DFT results

crystal & symmetry & system & functional & remark & result \\
\hline
non-crystalline InGaZnO4 formed by cooling at 270 kelvin per picosecond & - & In atom (bonded to 6 O; 2.87 Å from the defect) at interstitial H (charge -1; as a hydroxyl; nearest metals Zn at 2.5 Å, Ga at 2.8 Å, In at 2.9 Å, Zn at 3.0 Å and Ga at 3.1 Å) & LAK on r²SCAN geometries & such values missed their lab check, which had only other elements; a learned potential made the glass; metals trap two of the electrons, and in HSE06 such forms are almost never as stable as charge +1; includes a lasting rearrangement of the glass & nuclear quadrupole interaction constant C_Q(¹¹⁵In) 241 MHz \\
Nb (niobium) & Im-3m, cubic & La replacing Nb at the coherent twin interface with (112) twin plane, after shear displacement parallel to the boundary plane, starting from the ideal structure & RPBE on r²SCAN geometries & not checked against measurements & segregation energy at the site closest to the fault plane (negative = bound) -0.116 eV \\